Calculated properties

[r²SCAN] triclinic Pb3AlF9·H2O [P-1]: theoretical smallest direct gap including spin–orbit coupling (SOC) = 4.82 eV
[HSE] BeCdSn2As4 [I-4]: theoretical minimum direct energy gap = 0.84 eV, theoretical band gap including spin-orbit coupling = 0.72 eV, theoretical smallest direct gap including spin–orbit coupling (SOC) = 0.72 eV
[r2SCAN+rVV10] BiCrSe3 [P21/m]: saturation magnetization = 0.28 T
[r²SCAN] orthorhombic Ti4Nb4Pt [Fmmm]: Ti 3d orbital occupancy per atom = 2.8, mean energy of the filled titanium 3d states measured from the Fermi level = -1.40 eV, Nb 4d orbital occupancy per atom = 4.4, mean energy of the filled niobium 4d states measured from the Fermi level = -1.76 eV, Pt 5d orbital occupancy per atom = 8.8, mean energy of the filled platinum 5d states measured from the Fermi level = -4.40 eV
[r2SCAN+rVV10 shifted to the HSE06 gap] Mn2SCl2 [P-3m1]: direct-transition absorption onset at α = 1 × 10⁴ cm⁻¹ = 4.24 eV, theoretical absorption onset energy minus bandgap = 0.44 eV, direct-transition absorption onset at α = 10 × 10⁴ cm⁻¹ = 4.32 eV, α_direct at λ = 589 nm = 0.00 per μm, photovoltaic efficiency limit of a 0.5 μm film from direct optical transitions = 0.0 %
[r²SCAN] monoclinic LiAc2BiO6 [P21/c]: first-neighbor distance r(Bi–O) = 2.10 Å, first-neighbor distance r(Li–O) = 2.16 Å, first-neighbor distance r(Ac–O) = 2.51 Å
[r2SCAN+U] triclinic Eu2VMoO6 [P-1]: ρλ product along the least favorable axis = 411 ×10⁻¹⁶ Ω m²
[r²SCAN] cubic HfRhBi [F-43m]: electron density-of-states effective mass = 0.19 m_e, 300 K effective density of conduction-band states NC = 2.1e+18 per cm³, energy offset of the second conduction band from the first = 1.86 eV, valence-band hole effective mass = 0.44 m_e, m*_DOS,h = 1.4 m_e, NV (300 K) = 4.1e+19 per cm³